Calculated properties

| Compound | Case | Functional | Remark | Segregation energy E_seg, referenced to the lowest-energy site in bulk Ru (negative means segregation is favorable) [eV] |
|---|---|---|---|---|
| interstitial O at the (8 -9 1 5)/(4 -3 -1 -15) asymmetric grain boundary (86°) of hcp Ru | number 74 of 143 candidate sites, most stable first, ranked by a machine-learned force field, solute areal density 0.97 nm⁻² | DFT-r2SCAN | not checked against measurements | -0.95 |